Calculated properties

- CsKVF2Br4 (space group I-4m2), on the lattice of CsRbVF2Br4: DFT-PBEsol hole effective mass (harmonic mean over directions) 3.510 m0, largest local magnetic moment (spin contribution) 0.948 μ_B
- LT-TiPtGe, shear strain of +3.6% between the [001] and [110] directions: MS2 hole effective mass (harmonic mean over directions) 0.642 m0
- monoclinic C₆H₁₈BGaO (space group P2₁/c, #14): TM (remark: doubtful) hole effective mass (harmonic mean over directions) 4.543 m0
- orthorhombic C₃H₇NO₂Te (space group P2₁2₁2₁, #19): r2SCAN+D3(BJ) (remark: doubtful) hole effective mass (harmonic mean over directions) 5.653 m0
- triclinic C₄H₂₀Cl₆Ir₂O₆ (space group P-1, #2), -0.8% (001) biaxial strain: r2SCAN+D3(BJ)-ATM (remark: doubtful) hole effective mass (harmonic mean over directions) 8.108 m0
- monoclinic LuBiH₂O₂S₂ (space group Pm, #6), using the YLuH₂O₂S₂ cell parameters: DFT-HSE06 (remark: doubtful) hole effective mass (harmonic mean over directions) 0.266 m0
- monoclinic CBr₃F₃Ge (space group C2/m, #12), P = 4 GPa: optB88-vdW hole effective mass (harmonic mean over directions) 1.516 m0
- cubic K₂SnF₆ (space group Fm-3m, #225): DFT-r2SCAN (remark: doubtful) hole effective mass (harmonic mean over directions) 3.986 m0